Computed values

When C4H4Cl2 (P-1) is calculated with r2SCAN+D4, the mean electron effective mass is 1.43 m_e.

We ran PBEsol on FeRh2Pt3 (P3m1) and found that its calculated band gap is 0.00 eV.

We ran MACE-MPA-0 (machine-learned potential) on PdPtTe4 (Pca2_1) and found that its volume is 25.1 Å³/atom.

When Cs2BaSn2Te4 (C2/m) is calculated with MACE-MPA-0+D3(BJ) (machine-learned potential), the formation energy is -0.91 eV/atom.

When SrCaPb2Te4 (Imma) (Imma-type order, 62% pairs of dissimilar atoms) is calculated with HSEsol (remark: doubtful: it includes the strain energy of another functional's geometry), the energy relative to the P2/m order is -7.324 meV/atom.

We ran HSE06 on MoPtAgAl (F-43m) and found that its net magnetic moment is 0.47 μB/atom.

We ran PBEsol on HfVN2 (Pmmn) (remark: not the ground state; doubtful) and found that its volume is 10.0 Å³/atom.

When delafossite YCuO2 (R-3m) (+2.4% biaxial strain in the (10-10) plane) is calculated with HSE06, the volume is 15.8 Å³/atom.